- YGaH6 (R-3m): DFT-LDA (remark: without LO-TO splitting) top zone-centre optical mode 1482 cm-1